Relaxed structures from a DFT study of these cases:
- pentakis(dimethylamido)tantalum adsorbed on a full inhibitor layer of aniline (bound by aniline → C6H6N* + ½ H2; 3.9 per nm²) on bare cubic TaN(100), distorted
- the reaction Ta(NMe2)5 → Ta(NMe2)4* + NMe2* (Ta(NMe2)5 = pentakis(dimethylamido)tantalum) at a full inhibitor layer of aniline (bound by aniline → C6H6N* + ½ H2; 3.9 per nm²) on bare cubic TaN(100), distorted
- the reaction [C6H6N]* + Ta(NMe2)5 → NMe2* + [C6H6N]Ta(NMe2)4* (Ta(NMe2)5 = pentakis(dimethylamido)tantalum) at a full inhibitor layer of aniline (bound by aniline → C6H6N* + ½ H2; 3.9 per nm²) on bare cubic TaN(100), distorted
- pentakis(dimethylamido)tantalum adsorbed on a full inhibitor layer of aniline (bound by aniline → C6H6N* + ½ H2; 3.9 per nm²), less one molecule per cell, on bare cubic TaN(100), distorted
- the reaction Ta(NMe2)5 → Ta(NMe2)4* + NMe2* (Ta(NMe2)5 = pentakis(dimethylamido)tantalum) at a full inhibitor layer of aniline (bound by aniline → C6H6N* + ½ H2; 3.9 per nm²), less one molecule per cell, on bare cubic TaN(100), distorted
- the reaction [C6H6N]* + Ta(NMe2)5 → NMe2* + [C6H6N]Ta(NMe2)4* (Ta(NMe2)5 = pentakis(dimethylamido)tantalum) at a full inhibitor layer of aniline (bound by aniline → C6H6N* + ½ H2; 3.9 per nm²), less one molecule per cell, on bare cubic TaN(100), distorted

They can include metastable forms and reference structures, such as a clean host or a free molecule. Learned potentials proposed many of the starting structures, and made any amorphous part.

A slab (C40H60N58Ta49, net moment 0.6 μB), relaxed in r2SCAN+rVV10 with the first 32 atoms held:
207
Lattice="12.4087 0 0 0 12.4087 0 0 0 27.5" pbc="T T F"
N 0 0 6
N 3.102 0 6
N 6.204 0 6
N 9.306 0 6
Ta 1.551 1.551 6
Ta 4.653 1.551 6
Ta 7.755 1.551 6
Ta 10.858 1.551 6
N 0 3.102 6
N 3.102 3.102 6
N 6.204 3.102 6
N 9.306 3.102 6
Ta 1.551 4.653 6
Ta 4.653 4.653 6
Ta 7.755 4.653 6
Ta 10.858 4.653 6
N 0 6.204 6
N 3.102 6.204 6
N 6.204 6.204 6
N 9.306 6.204 6
Ta 1.551 7.755 6
Ta 4.653 7.755 6
Ta 7.755 7.755 6
Ta 10.858 7.755 6
N 0 9.306 6
N 3.102 9.306 6
N 6.204 9.306 6
N 9.306 9.306 6
Ta 1.551 10.858 6
Ta 4.653 10.858 6
Ta 7.755 10.858 6
Ta 10.858 10.858 6
N 10.865 4.849 8.045
Ta 2.915 0.015 8.099
N 4.641 1.369 8.097
N 10.85 1.379 8.061
N 1.538 1.74 8.121
N 7.758 1.733 8.052
N 1.536 4.499 8.135
N 7.751 4.454 8.056
N 4.632 4.825 8.081
N 4.678 7.57 8.077
N 10.834 7.584 8.076
N 1.551 7.95 8.062
Ta 3.289 9.272 8.135
N 1.556 10.683 8.081
N 7.73 10.67 8.063
N 4.656 11.025 8.058
N 10.85 11.036 8.105
Ta 9.125 12.407 8.146
Ta 3.25 3.109 8.157
Ta 9.484 3.115 8.165
Ta 2.955 6.226 8.191
Ta 9.129 6.192 8.162
N 7.741 7.916 8.168
Ta 9.452 9.301 8.162
Ta 0.141 0.044 8.273
Ta 6.047 3.121 8.256
Ta 12.242 3.099 8.257
Ta 0.13 6.245 8.254
Ta 6.321 6.168 8.269
Ta 6.047 9.304 8.31
Ta 12.255 9.285 8.255
Ta 6.37 12.391 8.257
Ta 4.656 1.657 10.172
Ta 10.895 4.557 10.249
Ta 1.573 4.677 10.209
Ta 7.719 7.742 10.228
Ta 4.705 10.821 10.242
Ta 10.865 10.783 10.181
Ta 1.46 10.91 10.171
Ta 7.682 1.461 10.253
Ta 7.687 4.676 10.251
Ta 1.464 7.708 10.276
N 3.032 9.346 10.328
N 3.113 12.398 10.278
N 9.332 0.003 10.363
Ta 1.434 1.444 10.424
Ta 10.915 1.597 10.367
N 3.097 3.115 10.409
N 9.259 3.086 10.356
Ta 4.807 4.651 10.427
N 3.122 6.212 10.441
N 9.311 6.214 10.393
Ta 10.972 7.767 10.389
Ta 4.687 7.914 10.444
N 9.307 9.283 10.44
Ta 7.703 10.907 10.371
N 6.083 0.028 10.485
N 6.274 3.047 10.492
N 0.102 3.112 10.503
N 12.391 6.112 10.502
N 0.044 9.357 10.547
N 12.281 12.347 10.549
N 6.178 6.297 10.56
N 6.302 9.324 10.579
N 1.652 1.008 12.446
N 7.649 1.288 12.506
N 11.051 4.35 12.504
N 7.644 4.694 12.508
N 1.289 7.73 12.539
N 4.557 10.838 12.456
H 1.824 11.262 12.455
H 3.797 1.157 12.642
C 10.782 1.873 12.58
C 5.162 4.403 12.646
H 12.062 4.501 12.58
C 11.208 7.605 12.607
C 4.443 8.376 12.645
C 7.643 11.201 12.589
H 7.892 5.659 12.738
H 5.509 11.105 12.735
H 3.963 11.614 12.742
H 8.585 1.616 12.776
H 1.499 8.708 12.753
H 6.992 1.984 12.862
H 2.863 2.618 12.87
H 8.421 4.132 12.861
H 0.24 11.943 12.908
H 10.647 5.156 12.987
H 2.07 7.22 12.955
H 9.104 7.594 13.041
H 7.658 9.094 13.01
C 1.306 12.14 12.976
H 10.516 12.184 12.985
C 2.819 1.557 13.052
C 7.436 0.029 13.226
C 10.735 3.121 13.231
H 3.086 4.406 13.182
H 4.51 6.337 13.239
C 0.044 7.382 13.229
C 4.211 9.643 13.204
C 6.426 4.351 13.261
C 10.543 0.772 13.423
C 10.096 7.394 13.445
C 7.534 10.083 13.441
C 4.097 4.241 13.553
C 4.297 7.335 13.574
H 1.612 12.03 14.025
H 2.858 1.389 14.135
C 0.165 6.851 14.511
C 3.736 9.842 14.497
C 7.055 0.139 14.562
C 10.418 3.261 14.581
C 6.616 4.051 14.61
H 11.642 10.864 14.676
C 10.255 0.885 14.78
C 10.19 6.924 14.754
C 7.194 10.167 14.786
H 3.558 10.855 14.847
C 4.249 3.933 14.899
H 1.153 6.672 14.926
C 3.872 7.501 14.891
H 6.881 1.123 14.989
H 7.625 4.013 15.013
H 10.389 4.253 15.02
H 11.723 9.153 15.121
H 0.772 10.151 15.201
C 11.439 6.61 15.28
H 9.291 6.785 15.348
C 6.923 11.409 15.348
C 10.165 2.14 15.362
C 5.524 3.807 15.435
C 3.535 8.767 15.352
H 7.091 9.263 15.377
C 12.099 10.148 15.37
H 10.058 12.406 15.368
H 3.373 3.792 15.525
H 3.784 6.631 15.536
H 1.128 1.575 15.685
H 3.435 0.554 15.937
H 11.537 6.205 16.281
H 9.724 10.709 16.337
H 9.912 2.251 16.411
H 3.147 8.935 16.35
H 6.616 11.496 16.384
H 5.672 3.558 16.479
C 1.017 1.363 16.757
N 11.793 10.485 16.754
C 3.17 0.301 16.974
H 12.357 1.245 16.952
H 10.17 9.166 17.052
C 10.397 10.243 17.068
N 1.74 0.164 17.153
H 3.679 11.778 17.232
H 1.368 2.245 17.315
H 3.579 1.104 17.608
H 1.972 7.391 17.649
H 0.326 8.045 17.633
Ta 0.799 11.046 18.013
H 10.151 10.635 18.057
C 1.251 8.008 18.209
N 1.767 9.346 18.422
H 3.81 8.81 18.594
H 1.054 7.49 19.159
C 3.017 9.33 19.154
H 3.364 10.349 19.35
H 1.536 1.08 19.725
N 0.245 11.835 19.757
H 2.91 8.822 20.124
H 11.327 10.256 20.162
C 0.815 0.601 20.388
H 0.033 1.336 20.629
C 11.684 11.185 20.615
H 10.808 11.826 20.798
H 1.325 0.35 21.33
H 12.119 10.932 21.593
